C22H12N2O2S (P-1) by PBEsol+D3(BJ) (remark: doubtful) => direction-averaged hole mass mh (harmonic mean) 6.129 m_e
BiBaCs (P4/nmm), at 3 gigapascals by DFT-r2SCAN => direction-averaged hole mass mh (harmonic mean) 0.674 m_e, G_VRH 3.79 GPa, Young's modulus (Voigt–Reuss–Hill average) 10.76 GPa, elastic stiffness c11 30.84 GPa, elastic stiffness c12 15.58 GPa
Cu2Rb2STe (Amm2) by PBEsol+D3(BJ) (remark: doubtful) => direction-averaged hole mass mh (harmonic mean) 0.635 m_e
Pb3Ge2SSe4 (R3m) by DFT-r2SCAN => direction-averaged hole mass mh (harmonic mean) 0.177 m_e
ZnTe (Pnma), at 2 gigapascals by DFT-PBEsol => direction-averaged hole mass mh (harmonic mean) 0.237 m_e [experiment: ZnTe (F-43m) at ambient pressure: hole mass 0.6 m_e (300 K)]
ZrTi2GeO8 (Cm), at 2.5 GPa by GLLB-SC (remark: doubtful) => direction-averaged hole mass mh (harmonic mean) 5.337 m_e
RbAg2TlSe2 (C2/m) by DFT-PBEsol (remark: doubtful: the gap is so narrow that the bands may be inverted) => direction-averaged hole mass mh (harmonic mean) 0.422 m_e
Zn4CdMgO6 (P3) by DFT-PBEsol => direction-averaged hole mass mh (harmonic mean) 0.497 m_e
AgLuS2 (I41md), at 6 gigapascals by mBEEF => direction-averaged hole mass mh (harmonic mean) 0.475 m_e
In2ZnS2TeSe (P1) by rMS-RPBEl => direction-averaged hole mass mh (harmonic mean) 0.339 m_e, median optical transition energy E_med 5.038 eV
C6H7NO3 (P21/m) by HSE03 (remark: doubtful) => direction-averaged hole mass mh (harmonic mean) 2.460 m_e
BiBa2KO5 (Immm), -0.5% equibiaxial strain in (010) by DFT-r2SCAN (remark: doubtful) => direction-averaged hole mass mh (harmonic mean) 1.842 m_e